DFT results

Zn₆AuCu₂Nb₃ (space group Cmmm) / PBEsol+DMFT / computed band gap: 0.0 eV
ScNbSn (space group P4/nmm), on the lattice of ScNbGe / HSE06 hybrid DFT / computed band gap: 0.0 eV